DFT results

A surface Hf atom (bonded to 5 O and F, and to Cl of the adsorbate; 3.2 Å below the adsorbate-free surface's top heavy atom) beside reacted HCl (split into Cl (on Hf) and H (on O)) on amorphous HfO2 with 6.7 F per nm² (coverage 0.84 per nm²) was studied in r2SCAN+rVV10 (remark: one small patch, and a learned potential made the glass; the surface is metastable, as it has a lower form; other products may be lower), where its Hf-O bond length (min) equals 2.05 Å, its d_max(Hf–O) equals 2.73 Å, its bond distance R(Hf–F) equals 2.13 Å and its interatomic distance of the Hf-Cl bond (substrate to adsorbate) equals 2.44 Å.